1. peroxide-type STH defect (q = +2) in a-InGaZnO (In/Ga/Zn = 2/1/1), within a few Å of an O atom contributing to the VBM, initially fourfold coordinated by Zn (1.92, 1.98, 2.09 Å) and In (2.13 Å): HISS (remark: a learned potential made the glass; not checked against measurements, and a related check on crystals missed; one site in one model) transition level below conduction band (+2/0) 1.96 eV, transition level above valence band (+2/0) 1.43 eV
2. densified glassy SiO₂, reaction Si-O + HF → Si-F + H-O of one molecule with one Si-O bond, attack at the Si of one SiO4 unit, 1.64 Å bond picked for low final-state energy, leaving O shared by 2 Si with a bridging angle of 123°: r2SCAN+rVV10 (remark: this method missed its lab check on reaction energies; the glass is a bond-switching model) free energy of reaction (each gas at 1 bar, 25 °C) -0.71 eV, free energy of reaction (each gas at 1 bar, 400 °C) -0.15 eV, free energy of reaction (each gas at 1 bar, 900 °C) 0.57 eV
3. B_Ti defect 3.8 Å beneath the Si/Ti-terminated (0001) surface of Ti₅Si₃, optimized geometry has B off its nominal site: r2SCAN+rVV10 on rescaled rev-vdW-DF2 geometries (remark: the same calculation in rev-vdW-DF2 missed its lab check on pure metals; the slab may have a lower magnetic state) substitution energy (B taken from gaseous BH3 minus 3/2 H2, Ti returned to solid Ti) 2.20 eV
4. amorphous InGaZnO4 (cooled at 3 K/ps), O atom (bonded to 1 In, 1 Ga and 2 Zn at 1.90 to 2.30 Å), defect-free, quenched sample 3: r2SCAN with semicore states (remark: such values missed their lab check; a learned potential made the glass) quadrupole coupling C_Q of ¹⁷O -3.22 MHz
5. amorphous SiBCN network in which 8% of the atoms are hydrogen (simulation cell Si₂₈B₂₄N₅₄C₈H₁₀), reaction Si-N + H2 → Si-H + H-N of one molecule with one Si-N bond, single site selected for low E_TS, d(Si–N) = 1.86 Å, attacked Si bonded to 3 N + 1 C, leaving N to 3 Si, ∠Si–N–Si = 107° and 119° from this bond: r2SCAN on r2SCAN+rVV10 geometries (remark: the same calculation in r2SCAN+rVV10 missed its lab check on reaction energies; the glass is a bond-switching model; this glass's gap and easiest reactions may be those of defects) reaction energy (from the free gas and the empty glass, negative if favourable) -0.63 eV
6. the second transition state in the aqueous cleavage of the Si-F bond of Si(OH)F2-F by OH⁻, 3 further explicit waters, etchant at 1 mol/L, associative path; at this point: Si-F breaks: B3LYP-D4/C-PCM Si-F distance (bond to the leaving group) 2.474 Å, magnitude of the imaginary frequency 125 cm-1
7. an O vacancy in amorphous In-Ga-Zn oxide (In:Ga:Zn = 1:2:1), mean over O sites bonded to 2 In + 1 Zn: r²SCAN (remark: a learned potential made the glass; not checked against measurements) energy relative to the average O site (charge +2) -0.15 eV
8. CaNiIn2 in Cmcm, r2SCAN structure, axes a < c < b: HSE product ρλ of resistivity and mean free path (constant mean free path, along a) 14.6 ×10⁻¹⁶ Ω m², product ρλ of resistivity and mean free path (constant mean free path, along b) 20.4 ×10⁻¹⁶ Ω m², product ρλ of resistivity and mean free path (constant mean free path, along c) 11.7 ×10⁻¹⁶ Ω m², product ρλ of resistivity and mean free path (constant mean free path, from the conductivity's mean over directions) 14.8 ×10⁻¹⁶ Ω m²
9. isolated neutral F–Ar diatomic system, best candidate found for the electronic ground state: scalar-relativistic r2SCAN highest occupied orbital energy (0.8 Å apart) -2.75 eV, highest occupied orbital energy (0.9 Å apart) -2.60 eV, highest occupied orbital energy (1 Å apart) -2.50 eV, highest occupied orbital energy (1.1 Å apart) -2.47 eV, highest occupied orbital energy (1.2 Å apart) -2.60 eV, highest occupied orbital energy (1.3 Å apart) -3.14 eV
10. Pca2₁ HfO₂ with 3.12% Sr on cation sites, compensated by vacancies on 1.56% of O sites, 0 GPa, Hf₃₁SrO₆₃ quasirandom supercell, single configuration: GGA-PBEsol (remark: not checked against measurements) lattice constant a 5.240 Å, lattice constant b 5.023 Å, lattice constant c 5.065 Å
11. AlC₃Ta₄ MAX phase, r2SCAN-relaxed structure: HSE ballistic conductance per area (across the (0001) plane) 0.353 ×10¹⁵ S/m², ballistic conductance per area (across the (10-10) plane) 0.439 ×10¹⁵ S/m², ballistic conductance per area (across the (11-20) plane) 0.446 ×10¹⁵ S/m², ballistic conductance per area (across the (10-11) plane) 0.439 ×10¹⁵ S/m²
12. O_Se–V_Se complex with both defects in the same Se plane of free-standing monolayer 2H-WSe₂: r2SCAN+rVV10 with spin–orbit coupling (remark: such values missed their lab check) transition level above valence band (0/-1) 1.24 eV, transition level below conduction band (0/-1) 0.17 eV, transition level relative to the vacuum level (0/-1) -3.85 eV